Calculated properties

rhombohedral ordered Ga0.5Al1.5O3 (space group #146), neutral Al vacancy (V_Al) (site 3 of 3), 70-atom simulation cell by PBEsol => net spin magnetic moment per cell 3 μB, maximum spin magnetic moment on a single atom 0.232 μB
tetragonal InGaAl2N4 (space group #111), neutral N self-interstitial (N_i), 64-atom simulation cell by r2SCAN => net spin magnetic moment per cell 1 μB, maximum spin magnetic moment on a single atom 0.241 μB
tetragonal Ba2ZrTiO6 (space group #99), neutral O vacancy (V_O) (next to 2 Zr), 30-atom simulation cell by WC (remark: doubtful) => net spin magnetic moment per cell 0.366 μB, maximum spin magnetic moment on a single atom 0.097 μB
Al2SeS, Cd substituting for Al (next to 1 Al and 3 S) in a sheet, 7.14% Cd by PBEsol => net spin magnetic moment per cell 1 μB, maximum spin magnetic moment on a single atom 0.085 μB
trigonal ordered Mg0.5Zn0.5O (space group #156), substitutional Cu impurity at the Zn site (Cu_Zn), 1 out of 9 by PBE => net spin magnetic moment per cell 1 μB, maximum spin magnetic moment on a single atom 0.585 μB
cubic Rb2MoAgCl6 (space group #225), neutral Rb vacancy (V_Rb), 30-atom simulation cell by PBEsol (remark: doubtful) => net spin magnetic moment per cell 7.997 μB
wurtzite MgTe (space group P63mc), As substituting for Te, 1 in 18 by PBEsol (remark: doubtful) => net spin magnetic moment per cell 0.255 μB, maximum spin magnetic moment on a single atom 0.054 μB
monoclinic tungstic oxide (space group #14), neutral O vacancy (V_O) (site 2 of 6), 32-atom simulation cell by PBEsol (remark: doubtful: the moment doesn't fit the electron count, so bands are partly filled on this k-mesh) => net spin magnetic moment per cell 0.599 μB, maximum spin magnetic moment on a single atom 0.067 μB